DFT results

- rhombohedral CdPd4Sc3 [No. 166]: r2SCAN meta-GGA reflectance at a wavelength of 450 nm 28 %, reflectance at a wavelength of 550 nm 40 %, reflectance at a wavelength of 633 nm 51 %, reflectance at a wavelength of 650 nm 56 %